Computed values

bimolecular oxidative-addition reaction between CoH(PF3)3(g) and CH3CH2I(g) producing CoH(C2H5)I(PF3)3(g) | ωB97M-V//ωB97X-D3(BJ) | κ_Eck at 100 °C for the highest-lying TS: 1.1 | κ_Eck at 200 °C for the highest-lying TS: 1.1 | κ_Eck at 300 °C for the highest-lying TS: 1.1 | κ_Eck at 400 °C for the highest-lying TS: 1
the gas-phase abstraction NbH3Cp2 + CH3 → NbH2Cp2 + CH4 | ωB97M-V//ωB97X-D3(BJ) | κ_Eck at 100 °C for the highest-lying TS: 1 | κ_Eck at 200 °C for the highest-lying TS: 1 | κ_Eck at 300 °C for the highest-lying TS: 1 | κ_Eck at 400 °C for the highest-lying TS: 1
the gas-phase silylation Al(CH3)2Cl + Si2Cl6 → Al(SiCl3)(CH3)Cl + SiCl3CH3 | ωB97M-V//ωB97X-D3(BJ) | κ_Eck at 100 °C for the highest-lying TS: 1 | κ_Eck at 200 °C for the highest-lying TS: 1 | κ_Eck at 300 °C for the highest-lying TS: 1 | κ_Eck at 400 °C for the highest-lying TS: 1
the gas-phase ligand exchange Sn(CH3)4 + Si2H6 → SnH(CH3)3 + CH3SiH2SiH3 | ωB97M-V//ωB97X-D3(BJ) | κ_Eck at 100 °C for the highest-lying TS: 1.1 | κ_Eck at 200 °C for the highest-lying TS: 1.1 | κ_Eck at 300 °C for the highest-lying TS: 1 | κ_Eck at 400 °C for the highest-lying TS: 1
gas-phase abstraction Ru(C6H6)(chd) + Br → Ru(cyclo[CH2CHCHCHCHCH])(C6H6) + HBr, chd: 1,3-cyclohexadiene | ωB97M-V//ωB97X-D3(BJ) | κ_Eck at 100 °C for the highest-lying TS: 1 | κ_Eck at 200 °C for the highest-lying TS: 1 | κ_Eck at 300 °C for the highest-lying TS: 1 | κ_Eck at 400 °C for the highest-lying TS: 1
reaction BBr3(g) + Si2Cl6(g) → BBr2SiCl3(g) + SiBrCl3(g) | ωB97M-V//ωB97X-D3(BJ) | κ_Eck at 100 °C for the highest-lying TS: 1 | κ_Eck at 200 °C for the highest-lying TS: 1 | κ_Eck at 300 °C for the highest-lying TS: 1 | κ_Eck at 400 °C for the highest-lying TS: 1